DFT results

1. WOBr2I2 [P1]: MS-B86bl (remark: doubtful: it includes the strain energy of another functional's geometry) formation energy -0.57 eV per atom
2. CsPbGeO3F [P-6m2]: HSE06 calculated smallest direct gap 4.426 eV
3. Sc2Hg3Sb4 [P-43m], uniaxially strained by +2.4% along [110]: r²SCAN electron effective mass 0.44 electron masses
4. In7NAs6 [R3m], cell parameters taken from In7NP6: r²SCAN mean distance to the nearest neighbour 2.469 Å, mean distance from the As site to its 4 nearest neighbours 2.540 Å
5. Y2Pt2In [P4/mbm], ε_biax = +3% in the (001) plane, all other strains zero: r2SCAN+SOC energy relative to the unstrained cell 27.29 meV/atom, mean in-plane stress, positive in tension 6.233 GPa
6. Cs3H2F [Cmcm]: PET-MAD-S 1.6 (machine-learned potential) volume 30.1 Å³ per atom
7. HgMn3Se3Te [P3m1], non-spin-polarized: LDA (remark: doubtful: it includes the strain energy of another functional's geometry) energy relative to the ferromagnetic start 944.7 meV per Mn atom
8. Cu2NCl [P-6m2]: rev-vdW-DF2 lattice constant a 3.447 Å, lattice constant c 18.47 Å, density 4.627 g/cm³, mean distance to the nearest neighbour 2.030 Å
9. KFeSe2 [C2/c], ε_biax = +1.5% in the (001) plane, all other strains zero: AM05 calculated band gap 0.46 eV
10. Ga5Al2P5Sb2 [R3m]: MACE-MPA-0 (machine-learned potential) bulk modulus 69 GPa
11. Bi2Sb2O3 [R-3m]: rev-vdW-DF2 volume 20.7 Å³ per atom
12. Pt2F5 [C2/c]: PBEsol density 7.658 g/cm³, lattice constant c 6.278 Å, β of the conventional cell 103.3 °, mean distance from the Pt site to its 6 nearest neighbours 2.146 Å